Calculated properties

compound	symmetry	system	method	remark	result
Ba₂Mg₄NiPt	Pm	-	HSE06	doubtful: it includes the strain energy of another functional's geometry	formation energy -0.35 eV atom⁻¹
SnS₂	-	sheet, +3% in-plane biaxial strain	SCAN	-	E(ε) − E(0) 19.64 meV/atom; mean in-plane 2D stress (positive = tensile) 2.563 N/m
C₁₀H₂I₂O₂S₂	P2₁/c	under an applied pressure of 3 GPa	r²SCAN+D4	-	mh* (harmonic average over directions) 1.262 m_e
Cd6S2Se3Te	Pm	-0.8% uniaxial strain along [001]	PBEsol	-	me* 0.06 m_e
V₆MnCo	Cmmm	under an applied pressure of 7.5 GPa	r2SCAN	-	longest V bond length in the first coordination shell 2.928 Å; ΔV/V -3.112 %
Sr3NbFe2S9	P-3m1	-	mBEEF	-	net magnetic moment μ 0.56 μ_B/atom
3R-Lu₂CCl₂	-	under an applied pressure of 3 GPa	rev-vdW-DF2	doubtful	me* 0.43 m_e
Ba₃Ti₂O₇	Imm2	under biaxial strain of -1% in the (010) plane	rigid-ion Morse (force field)	doubtful	average volume per atom 14.1 Å^3/atom